r²SCAN+rVV10 with HSE06 band edges predicts that Sr4P2O(110)/PbSe(110), lattice match 2 has a VBO (Sr4P2O − PbSe) of -0.174 eV and a CBO (Sr4P2O − PbSe) of 1.42 eV.
r²SCAN+rVV10 predicts that Pd(111) on MgWO4(010) (wolframite structure) has an interfacial distance of 2.19 angstrom.
r²SCAN+rVV10 gives CdSnP2(100) grown on monoclinic Ga2O3(100) an ideal work of separation of 0.0714 J/m^2, a minimum distance across the interface d_min of 1.71 angstrom and a dipole potential step across the interface of 0.437 eV.
r²SCAN+rVV10 gives Ag2ZnSnS4(110) grown on TaON(111) an ideal work of separation of 0.717 J/m^2, a minimum distance across the interface d_min of 2.05 angstrom and a dipole potential step across the interface of 0.145 eV.
r²SCAN+rVV10 gives Nb2O5(100) grown on BeO(0001)B, lattice match 3 an ideal work of separation of 1.97 J/m^2, a minimum distance across the interface d_min of 1.66 angstrom and a dipole potential step across the interface of -0.566 eV.
r²SCAN predicts that Hf2NiGa3 (space group Cm, no. 8) (remark: the crystal is unstable) has an energy released on reaction with solid magnesium of 0.60 eV per Mg atom.
r²SCAN+rVV10 with HSE06 band edges gives Pm-3n V3Sb(100) on Fm-3m TbN(100) (remark: this method failed a lab check: a barrier's change between two metals on one substrate; 4f levels left out) a ΦBn of -0.315 eV and a ΦBp of 1.04 eV.
r²SCAN gives TlPbBi (space group Imm2, no. 44) a volume per atom of 32.4 Å3/atom.